Calculated properties

| Formula | Space group | Theory | Average Ca-site bond length (5 nearest neighbors) [Å] |
|---|---|---|---|
| Ca2BiNbO6 (calcium bismuth niobium oxide) | C2/m | r²SCAN | 2.389 |